Computed values

OFR2 gives the (110) HfTaW2Si2 surface (Fmm2) (d_slab = 8.7 Å) (remark: doubtful: it includes the strain energy of another functional's geometry) a surface energy of 2.4 J/m².
DFT-LDA gives the (010) Ga2SSeTe surface (Cc) (d_slab = 10.3 Å) (remark: doubtful: it includes the strain energy of another functional's geometry) a surface energy of 0.7 J/m².
r²SCAN+D3(BJ)-ATM gives the (101) Mg2TiAu3 surface (P4/mmm) (d_slab = 6.0 Å) (remark: doubtful: it includes the strain energy of another functional's geometry) a surface energy of 1.4 J/m².
SevenNet-0 (machine-learned potential) predicts that the (110) ScRhCuAl surface (F-43m) (d_slab = 6.5 Å) has a surface energy of 1.2 J/m².
r²SCAN+rVV10 predicts that the (11-20) Mg2NiO3 surface (P-3m1) (d_slab = 6.0 Å) has a surface energy of 2.5 J/m².
r²SCAN+rVV10 predicts that the (110) surface of ScZrRuCo (F-43m) (8.9 Å film) has a surface energy of 2.4 J/m².
r²SCAN+SOC predicts that the (10-10) surface of TiRhAs (P-62m) (16.7 Å film) (remark: doubtful: it includes the strain energy of another functional's geometry) has a surface energy of 2.0 J/m².
PBEsol+D3 gives the (100) surface of Al3B2As5 (Imm2) (3.7 Å film) (remark: doubtful: it includes the strain energy of another functional's geometry) a surface energy of 0.9 J/m².
rev-vdW-DF2 predicts that the (100) Pb2CdS3 surface (Imm2) (d_slab = 8.4 Å) (remark: doubtful: it includes the strain energy of another functional's geometry) has a surface energy of 0.4 J/m².
AM05 predicts that the (010) Ba6Mg5Ag surface (Cmmm) (d_slab = 9.0 Å) (remark: doubtful: it includes the strain energy of another functional's geometry) has a surface energy of 0.6 J/m².
DFT (r2SCAN) predicts that the (110) V2MoCr surface (Fm-3m) (d_slab = 12.6 Å) has a surface energy of 3.0 J/m².
r²SCAN+SOC predicts that the (010) PtSbSe surface (Pmn2_1) (d_slab = 20.7 Å) (remark: doubtful: it includes the strain energy of another functional's geometry) has a surface energy of 1.3 J/m².
PET-MAD-S 1.6 (machine-learned potential) gives the (111) Cu3Au-type ZrPt3 surface (d_slab = 4.6 Å) a surface energy of 1.8 J/m².
DFT (PBEsol) gives the (100) In2GaTe2Se surface (Imm2) (d_slab = 4.2 Å) a surface energy of 0.3 J/m².
SOGGA predicts that the (100) silver trifluoride surface (Pnma) (d_slab = 8.6 Å) (remark: doubtful: it includes the strain energy of another functional's geometry) has a surface energy of 0.4 J/m².
EAM (force field) gives the (100) AgCu3 surface (P4/nmm) (d_slab = 5.5 Å) a surface energy of 1.2 J/m².